DFT results

Q: What does ωB97X-D3(BJ) give for gas-phase ligand exchange between Zr(CH3)F3 and Al(CH3)3 to form Zr(CH3)2F2 and Al(CH3)2F?
A: The Zr-C distance (new bond in the first product) is 2.21 Å, the Zr-C Mayer bond order (new bond in the first product) is 1.01, the Hirshfeld charge on the Zr in the first product is 0.88 e, the Al-F distance (new bond in the second product) is 1.67 Å, the Al-F Mayer bond order (new bond in the second product) is 1.06 and the Hirshfeld charge on the Al in the second product is 0.65 e.